First-principles data

[DFT (r2SCAN)] FeAuAl₂ (space group P4/mmm): G = 69.6 GPa, Young modulus = 179 GPa, ν = 0.29, ρ = 9.17 g/cm^3, bulk modulus −V(∂P/∂V) = 141 GPa, universal anisotropy index (5G_V/G_R + K_V/K_R − 6) = 0.49
[r2SCAN+rVV10] Rb3Ce3PaTe8 (space group R-3m): net magnetization = 0.3 μB/atom
[DFT (r2SCAN)] HfTiZn₆ (space group P6̄m2): lightness in the CIE L*a*b* color space = 76, CIE a* = 2, CIELAB b* = 0.00, metric chroma C*_ab = 3
[DFT (r2SCAN)] SrCuZn (space group P6̄m2): ε_2^inter(0.5 eV) = 60, ε_2^inter(0.75 eV) = 21, ε_2^inter(1 eV) = 9.1, ε_2^inter(1.25 eV) = 12, ε_2^inter(1.5 eV) = 21, ε_2^inter(2 eV) = 8.2
[r2SCAN+U] Fe₃Sb(PO₄)₆ (space group R3): Fe 3d orbital occupancy per atom = 5.6, band center ε_3d − E_F of occupied Fe states = -5.65 eV, Sb 5s orbital occupancy per atom = 0.6, band center ε_5s − E_F of occupied Sb states = -10.58 eV, Sb 5p orbital occupancy per atom = 1.1, band center ε_5p − E_F of occupied Sb states = -7.17 eV
[r2SCAN+rVV10] BaSrBe₂Cl₈ (space group R3̄): energy above hull (E_hull) = 23 meV atom⁻¹, cohesive energy = 4.20 eV atom⁻¹, ρ = 3.01 g/cm^3
[DFT (r2SCAN)] MgAu₄Zn₂ (space group I4/mmm): partial DOS of Au 5d states at E_F per eV and Au atom = 0.064, partial DOS of Zn 3d states at E_F per eV and Zn atom = 0.006
[r2SCAN shifted to the HSE06 gap] BaPdNp2S4 (space group Cmcm): calculated absorption threshold measured from the band-gap energy = 0.28 eV, optical absorption edge at 10 μm⁻¹ (direct transitions only) = 2.06 eV, 589 nm absorption coefficient due to k-conserving transitions = 13 per μm, theoretical maximum power conversion efficiency of a 0.5 μm thick solar cell from direct absorption = 18.7 %
[DFT (r2SCAN)] La₈Ag₂Sn (space group C2/m): (ρλ)_max (worst transport axis) = 36.4 ×10⁻¹⁶ Ω m²
[DFT (r2SCAN)] LiFeN (space group Pnma): energy above hull (E_hull) = 17 meV atom⁻¹, cohesive energy = 4.08 eV atom⁻¹, ρ = 3.78 g/cm^3
[r2SCAN+rVV10] La4CTe2S (space group P2/m): V_zz(C) = 0.19 ×10²¹ V/m², EFG asymmetry parameter η at the C site = 0.40, V_zz(S) = -0.49 ×10²¹ V/m², EFG asymmetry parameter η at the S site = 0.38, abs(C_Q) for S = 0.819 MHz, max. NQR freq. (S) = 0.420 MHz
[DFT (r2SCAN)] KTlSnF6 (space group P-31c): conduction-band effective mass = 0.80 m₀
[r2SCAN+rVV10] Ba₂PaSe₂S₂ (space group I4/mmm): energy above hull (E_hull) = 72 meV atom⁻¹, cohesive energy = 5.41 eV atom⁻¹, ρ = 5.41 g/cm^3, ΔH_f (incl. SOC) = -2.150 eV atom⁻¹
[DFT (r2SCAN)] La₂Pd₁₂Si₇ (space group P3̄): spectral width of the hyperbolic regime = 0.00 eV, average interband ε₂ between 800 and 2500 nm = 45
[DFT (r2SCAN)] Ba₃YIr₂O₉ (space group P3̄m1): fractional change in magnetic moment per fractional change in volume = 0.08, bulk modulus −V(∂P/∂V) = 162 GPa
[hybrid DFT (HSE06)] LiBa₃RhO₆ (space group C2/c): calculated band gap = 1.4 eV